Q: What does DFT (PBE) give for 27R-silicon carbide (+0.75% uniaxial strain along [1-100])?
A: The energy difference ΔE with respect to the unstrained lattice is 0.825 meV per atom and the uniaxial stress (tension positive) is 3.425 GPa.

Q: What does SevenNet-l3i5 (machine-learned potential) give for TaNbMo2P4 (space group P3m1) (+1.8% shear strain between [1-100] and [0001])?
A: The energy difference ΔE with respect to the unstrained lattice is 2.190 meV per atom and the tangential stress is 2.533 GPa.

Task: estimate the SevenNet-0+D3(BJ) (machine-learned potential) result for GaAlYLaO₆ (space group R3, rhombohedral) (+1.5% biaxial strain in the (0001) plane).
Answer: energy difference ΔE with respect to the unstrained lattice 5.895 meV per atom and mean in-plane normal stress in the tension-positive convention 5.600 GPa

Q: What does SevenNet-0 (machine-learned potential) give for In₂Ir (space group Fddd, orthorhombic) (+1.6% biaxial strain in the (010) plane)?
A: The energy difference ΔE with respect to the unstrained lattice is 1.870 meV per atom and the mean in-plane normal stress in the tension-positive convention is 0.953 GPa.

Task: estimate the PET-OMat-S (machine-learned potential) result for FeNi (space group C2/m, monoclinic) (+1.6% uniaxial strain along [001], other dimensions held).
Answer: energy difference ΔE with respect to the unstrained lattice 2.608 meV per atom and uniaxial stress (tension positive) 4.609 GPa

Q: What does GFN1-xTB (tight binding) give for ordered Sn₀.₂₅Si₀.₂₅Ge₀.₅ (space group P6₃mc, hexagonal) (+1.6% biaxial strain in the (0001) plane, other dimensions held)?
A: The energy difference ΔE with respect to the unstrained lattice is 5.704 meV per atom and the mean in-plane normal stress in the tension-positive convention is 2.143 GPa.

Task: estimate the r2SCAN meta-GGA result for AgKO (space group I4/mmm, tetragonal) (+4.5% shear strain between [110] and [001]).
Answer: energy difference ΔE with respect to the unstrained lattice 1.236 meV per atom and tangential stress 0.393 GPa

Q: What does DFT-LDA give for SnSi2Ge3 (space group I-4m2) (+3% biaxial strain in the (001) plane) (remark: doubtful)?
A: The energy difference ΔE with respect to the unstrained lattice is 16.17 meV per atom.

Task: estimate the EDIP (force field) result for Si (space group Ia-3) (+1.5% biaxial strain in the (001) plane).
Answer: energy difference ΔE with respect to the unstrained lattice 1.400 meV per atom and mean in-plane normal stress in the tension-positive convention 0.812 GPa

Task: estimate the SevenNet-0 (machine-learned potential) result for In₆P₅As (space group C222, orthorhombic) (+2.4% biaxial strain in the (001) plane, other dimensions held).
Answer: energy difference ΔE with respect to the unstrained lattice 11.10 meV per atom and mean in-plane normal stress in the tension-positive convention 2.562 GPa

Q: What does PET-OMat-S (machine-learned potential) give for raspite-type lead tungstate (+1% uniaxial strain along [100], other dimensions held)?
A: The energy difference ΔE with respect to the unstrained lattice is 0.451 meV per atom and the uniaxial stress (tension positive) is 0.884 GPa.

Task: estimate the PET-OMat-S (machine-learned potential) result for ordered Zr₀.₅Ti₀.₅Si (space group Pmn2₁, orthorhombic) (+2.4% biaxial strain in the (001) plane, other dimensions held).
Answer: energy difference ΔE with respect to the unstrained lattice 18.50 meV per atom and mean in-plane normal stress in the tension-positive convention 7.136 GPa

Task: estimate the DFT-LDA result for pilsenite (Bi₄Te₃) (space group R3̄m, rhombohedral) (+3% biaxial strain in the (0001) plane).
Answer: energy difference ΔE with respect to the unstrained lattice 11.94 meV per atom and mean in-plane normal stress in the tension-positive convention 1.867 GPa

Q: What does PET-OMAD-S (machine-learned potential) give for ordered Ta₀.₅Nb₀.₅VO₅ (space group Pm, monoclinic) (+2.4% biaxial strain in the (100) plane, other dimensions held)?
A: The energy difference ΔE with respect to the unstrained lattice is 17.84 meV per atom and the mean in-plane normal stress in the tension-positive convention is 8.546 GPa.

Task: estimate the PET-OMAD-S (machine-learned potential) result for ordered Ta₀.₆Nb₀.₄C (space group C2/m, monoclinic) (+2% uniaxial strain along [010], other dimensions held).
Answer: energy difference ΔE with respect to the unstrained lattice 6.163 meV per atom and uniaxial stress (tension positive) 8.968 GPa

Task: estimate the DFT (PBEsol) result for wurtzite mercury telluride (+1.5% biaxial strain in the (11-20) plane).
Answer: energy difference ΔE with respect to the unstrained lattice 2.893 meV per atom and mean in-plane normal stress in the tension-positive convention 0.888 GPa

Task: estimate the PET-OMAD-S (machine-learned potential) result for Sn₄PbSe₅ (space group I4/mmm, tetragonal) (+2.25% uniaxial strain along [100]).
Answer: energy difference ΔE with respect to the unstrained lattice 1.511 meV per atom and uniaxial stress (tension positive) 0.808 GPa

Q: What does rev-vdW-DF2 give for SnGeBi₂Te₅ (space group R3m, rhombohedral) (-1% biaxial strain in the (0001) plane)?
A: The energy difference ΔE with respect to the unstrained lattice is 1.480 meV per atom and the mean in-plane normal stress in the tension-positive convention is -0.689 GPa.

Task: estimate the DFT (PBEsol) result for cubic aluminum phosphide (-1% biaxial strain in the (001) plane).
Answer: energy difference ΔE with respect to the unstrained lattice 1.641 meV per atom and mean in-plane normal stress in the tension-positive convention -1.299 GPa

Q: What does PET-MAD-S 1.6 (machine-learned potential) give for hexagonal Ag2O (space group P-3m1) (+4.5% biaxial strain in the (0001) plane)?
A: The energy difference ΔE with respect to the unstrained lattice is 12.90 meV per atom and the mean in-plane normal stress in the tension-positive convention is 2.928 GPa.

Q: What does DFT (PBEsol) give for BiNa₃O₄ (space group Cmmm, orthorhombic) (-2.4% biaxial strain in the (001) plane, other dimensions held)?
A: The energy difference ΔE with respect to the unstrained lattice is 8.084 meV per atom and the mean in-plane normal stress in the tension-positive convention is -4.010 GPa.

Task: estimate the DFT (PBE) result for Ta2O5 (space group Pmmn) (-0.5% biaxial strain in the (001) plane).
Answer: energy difference ΔE with respect to the unstrained lattice 1.186 meV per atom and mean in-plane normal stress in the tension-positive convention -2.406 GPa

Task: estimate the PET-OMAD-S (machine-learned potential) result for HfZrTiN3 (space group P-6m2) (+0.5% biaxial strain in the (0001) plane).
Answer: energy difference ΔE with respect to the unstrained lattice 0.917 meV per atom and mean in-plane normal stress in the tension-positive convention 2.700 GPa

Task: estimate the DFT (PBEsol) result for Sb₂SeTe₂ (space group C2/m, monoclinic) (+1.5% biaxial strain in the (001) plane).
Answer: energy difference ΔE with respect to the unstrained lattice 2.142 meV per atom and mean in-plane normal stress in the tension-positive convention 0.786 GPa